BH2Cl* → BHCl* + H* on Mo(110) by harmonic transition-state theory on r2SCAN+rVV10//rev-vdW-DF2 (remark: the same calculation in rev-vdW-DF2 missed its lab check on barriers) -> log₁₀ of the forward rate constant kf (s⁻¹) at 200 °C 9.4, log₁₀ of the forward rate constant kf (s⁻¹) at 300 °C 10.2, log₁₀ of the forward rate constant kf (s⁻¹) at 400 °C 10.7, common logarithm of the rate constant of the back reaction in s⁻¹ per site, at 300 °C and unit coverages 8.0, reactive sticking coefficient at 300 °C (log10) 0.0
SiHCl3* → SiHCl2* + Cl* on Ir(111) by harmonic transition-state theory on RPBE//rev-vdW-DF2 (remark: it probably has a faster way to split; the saddle is mainly another motion than the bond's breaking; the reactant is unbound in this method, so this means little) -> log₁₀ of the forward rate constant kf (s⁻¹) at 200 °C 1.6, log₁₀ of the forward rate constant kf (s⁻¹) at 300 °C 3.4, log₁₀ of the forward rate constant kf (s⁻¹) at 400 °C 4.7
dissociation of adsorbed CH2N into adsorbed CH2 and N on Si/Ti-terminated C54 TiSi2(131) (a < b < c setting) by harmonic transition-state theory on r2SCAN+rVV10//rev-vdW-DF2 (remark: the same calculation in rev-vdW-DF2 missed its lab check on barriers) -> log₁₀ of the forward rate constant kf (s⁻¹) at 200 °C -2.5, log₁₀ of the forward rate constant kf (s⁻¹) at 300 °C 0.2, log₁₀ of the forward rate constant kf (s⁻¹) at 400 °C 2.2, common logarithm of the rate constant of the back reaction in s⁻¹ per site, at 300 °C and unit coverages -6.2
the reaction CH3CC* → CH2CC* + H* on Si-terminated TaSi2(10-12) by harmonic transition-state theory on r2SCAN+rVV10//rev-vdW-DF2 (remark: the same calculation in rev-vdW-DF2 missed its lab check on barriers) -> log₁₀ of the forward rate constant kf (s⁻¹) at 200 °C -0.5, log₁₀ of the forward rate constant kf (s⁻¹) at 300 °C 1.8, log₁₀ of the forward rate constant kf (s⁻¹) at 400 °C 3.5, common logarithm of the rate constant of the back reaction in s⁻¹ per site, at 300 °C and unit coverages 5.1